Computed values

ferroelectric lithium niobate, Pt replacing Li, 1 in every 14 substituted | r2SCAN+rVV10 | total spin magnetic moment of the cell: 1 μ_B | largest on-site spin moment: 0.712 μ_B
ilmenite-type cadmium metastannate, Bi replacing Sn, 1 in every 8 substituted | PBEsol (remark: doubtful) | total spin magnetic moment of the cell: 0.481 μ_B | largest on-site spin moment: 0.068 μ_B
Na2ScAgCl6 [R3], neutral Na vacancy (site 1 of 2), 30-atom cell | PBEsol | total spin magnetic moment of the cell: 1 μ_B | largest on-site spin moment: 0.178 μ_B
Rb5Co2O4 [P-1], Ni replacing Co (3-fold site), 1 in every 8 substituted | PBEsol | total spin magnetic moment of the cell: 19 μ_B | largest on-site spin moment: 2.181 μ_B
cubic cesium manganese chloride, neutral O interstitial defect, simulation box of 30 atoms | r2SCAN+rVV10 | total spin magnetic moment of the cell: 0.000 μ_B | largest on-site spin moment: 4.520 μ_B
Fe2TlSnO6 [R3], As replacing Sn, 1 in every 4 substituted | HSE06 (remark: doubtful: the cells may differ in a second way, such as a distortion that only some of them made, so their differences needn't come from the stated change) | total spin magnetic moment of the cell: 1 μ_B
Cs3MnCl5 [I4/mcm], neutral Cs-site vacancy (10-fold site), simulation box of 36 atoms | r2SCAN+rVV10 | total spin magnetic moment of the cell: 19 μ_B | largest on-site spin moment: 4.346 μ_B
Mg6VFeO8 [P4/mmm], neutral Mg vacancy (site 3 of 3), 32-atom cell | rMS-RPBEl | total spin magnetic moment of the cell: 12.29 μ_B | largest on-site spin moment: 3.653 μ_B
half-Heusler TiPtGe [F-43m], Na replacing Pt, 1 in every 8 substituted | PBEsol (remark: doubtful) | total spin magnetic moment of the cell: 0.401 μ_B | largest on-site spin moment: 0.046 μ_B
La2Ti2SiO9 [C2/m], vanadium replacing Ti (site 1 of 2), 1 in every 4 substituted | PBEsol (remark: doubtful) | total spin magnetic moment of the cell: 0.999 μ_B
Ca2CrPO7 [Cm], neutral O-site vacancy (site 2 of 5), simulation box of 33 atoms | r2SCAN | total spin magnetic moment of the cell: 3 μ_B | largest on-site spin moment: 0.847 μ_B
ZnGaAlS4 [I-4], Cu replacing Zn, 1 in every 5 substituted | PBEsol | total spin magnetic moment of the cell: 0.947 μ_B | largest on-site spin moment: 0.291 μ_B
GeAl2O4 [Ama2], Si replacing Al, 1 in every 12 substituted | r2SCAN | total spin magnetic moment of the cell: 1 μ_B | largest on-site spin moment: 0.190 μ_B
Ca5P3H [P63/mcm], neutral interstitial Ca, simulation box of 36 atoms | LDA (remark: doubtful) | total spin magnetic moment of the cell: 0.185 μ_B | largest on-site spin moment: 0.021 μ_B
Zn2PBr [I-42d], neutral P on the Br site, simulation box of 32 atoms | PBEsol (remark: doubtful: the moment doesn't fit the electron count, so bands are partly filled on this k-mesh) | total spin magnetic moment of the cell: 0.653 μ_B | largest on-site spin moment: 0.097 μ_B
Au3Cu [Pm-3m], V substituting for Au, 1 in 24 | HSE06 (remark: doubtful) | total spin magnetic moment of the cell: 3.045 μ_B
PbBiO2Cl [P21/m], Ge replacing Bi, 1 in every 8 substituted | PBEsol (remark: doubtful: it relaxed to a cell whose proportions differ from the given one's by over 8%) | total spin magnetic moment of the cell: 1 μ_B | largest on-site spin moment: 0.175 μ_B
Mn5Al8 [R3m], Cu replacing Al (next to 8 Al and 4 Mn), 1 in every 16 substituted | r2SCAN (remark: doubtful: the cells may be in different spin or electronic states, so their differences needn't come from the stated change) | total spin magnetic moment of the cell: 19.66 μ_B
InAlPSb [Pmm2], Cd substituting for In (site 3 of 3), 1 in 6 | HSE06 (remark: doubtful) | total spin magnetic moment of the cell: 0.000 μ_B | largest on-site spin moment: 0.000 μ_B
scheelite-type barium molybdate, Ce replacing Ba, 1 in every 4 substituted | r2SCAN | total spin magnetic moment of the cell: 2 μ_B | largest on-site spin moment: 0.931 μ_B
Mg5NiO6 [C2/m], neutral O-site vacancy (site 2 of 2), simulation box of 36 atoms | TM | total spin magnetic moment of the cell: 6 μ_B | largest on-site spin moment: 1.600 μ_B
yttrium sulfide [Pnma], As replacing S (5-fold site), 4.17% As-doped | GAM | total spin magnetic moment of the cell: 1 μ_B | largest on-site spin moment: 0.283 μ_B
CsLaMnCl6 [P312], Bi replacing Mn, 1 in every 6 substituted | r2SCAN | total spin magnetic moment of the cell: 26 μ_B | largest on-site spin moment: 4.581 μ_B
Pu2Ni2Sn [P4/mbm], Co replacing Ni, 12.5% Co-doped | r2SCAN (remark: not the ground state; doubtful: differences from other cells or methods may come from unequal k-meshes, smearings or other settings) | total spin magnetic moment of the cell: 39.36 μ_B